Calculated properties

Within Vashishta (force field), trigonal silicon carbide (P3m1, No. 156) (+1.5% uniaxial strain along [11-20]) is found to have an energy relative to the unstrained cell of 2.295 meV/atom and a uniaxial stress, positive in tension of 4.760 GPa.
Within DD-PBE0, KNa2VO4 (I-42m) (at 2.5 GPa) is found to have a calculated smallest direct gap of 7.644 eV.
Within PBEsol, rhombohedral MgCdZn2O4 (R3m, No. 160) (remark: doubtful) is found to have a lattice thermal conductivity along the c axis at 300 K of 5.471 W/(m K).
Within HSE06+D3(BJ), trigonal Ga2SeS (P3m1, No. 156) (+0.5% uniaxial strain along [1-100]) is found to have a calculated smallest direct gap of 2.154 eV, an energy relative to the unstrained cell of 0.182 meV/atom and a uniaxial stress, positive in tension of 0.525 GPa.
Within HSE03, tetragonal AgPt2Zn (I-4m2, No. 119) is found to have a volume of 15 Å³/atom.
Ru2Al2Ge (P-3m1) (on the lattice of Co2Al2Ge) was studied in PBEsol, where its lowest optical phonon at the zone centre (negative if imaginary) equals 113.5 cm⁻¹.
Within MACE-MPA-0 (machine-learned potential), TiIrCo4 (F-43m) is found to have a formation energy of -0.2 eV/atom.
Within r²SCAN, orthorhombic PbBeSnTe3 (Imm2, No. 44) (remark: doubtful: it relaxed to a cell whose proportions differ from the given one's by over 8%) is found to have a density of states within about 0.2 eV of the Fermi level of 0.042 states/eV per atom.